With PBEsol at r2SCAN's lattice, we obtain for C-site Al in 4H-silicon carbide (4H polytype, charge +4, Cs symmetry, atom: the defect's Al, with 3 C and 5 Si as neighbours) an ω$_E$ (stiffest axis, all other atoms clamped, 96-site cell, 1 k-point) of 447 cm⁻¹. With r2SCAN, we obtain for a pair made of Si-site P and Si-site Ti in beta-silicon nitride (charge 0, C1 symmetry, atom: the defect's P, with 4 N as neighbours) a highest single-atom vibrational wavenumber with all other atoms frozen of 707 cm⁻¹, an Einstein wavenumber along the intermediate principal axis (all other atoms fixed) of 629 cm⁻¹ and a ν̃_E (softest axis, all other atoms fixed) of 588 cm⁻¹. Calculations on an O self-interstitial in monoclinic hafnium oxide (charge -2, C1 symmetry, atom: the defect's O, with 3 Hf and 4 O as neighbours) with PBEsol at r2SCAN's lattice yield a highest single-atom vibrational wavenumber with all other atoms frozen of 599 cm⁻¹. Calculations on a pair made of interstitial H and interstitial O in silicon (charge +1, Cs symmetry, atom: the defect's H, with 2 Si as neighbours) with r2SCAN yield a highest single-atom vibrational wavenumber with all other atoms frozen of 1935 cm⁻¹, an Einstein wavenumber along the intermediate principal axis (all other atoms fixed) of 1054 cm⁻¹ and a ν̃_E (softest axis, all other atoms fixed) of 437 cm⁻¹. With RPBE at r2SCAN's lattice, we obtain for a pair made of O-site C and interstitial Cu in α-quartz silica (P3$_2$21) (charge 0, C1 symmetry, atom: the defect's C, with 2 Si and 1 Cu as neighbours) a highest single-atom vibrational wavenumber with all other atoms frozen of 1045 cm⁻¹. With r2SCAN, we obtain for a pair made of O-site C and O-site N in alpha-alumina (R$\bar{3}$c) (charge +3, C1 symmetry, atom: the defect's N, with 1 C and 3 Al as neighbours) a highest single-atom vibrational wavenumber with all other atoms frozen of 1060 cm⁻¹, an Einstein wavenumber along the intermediate principal axis (all other atoms fixed) of 720 cm⁻¹ and a ν̃_E (softest axis, all other atoms fixed) of 493 cm⁻¹.